{"formula": "HCO adsorbed on Ir(111) precovered with 2.5 Me-amd per nm²", "case": "1.61 nm² cell, Me-amd: N,N'-dimethylacetamidinate", "xc": "rev-vdW-DF2", "shortest interfacial C–Ir bond, adsorbate C to surface Ir [Å]": 1.94, "shortest interfacial O–Ir bond, adsorbate O to surface Ir [Å]": 2.22, "C–H bond length in the adsorbate [Å]": 1.12, "C–O bond length in the adsorbate [Å]": 1.27}